Computed values

PbBeZn$_2$Te$_4$ [P3m1] by HSE06 hybrid DFT -> calculated band gap 0.94 eV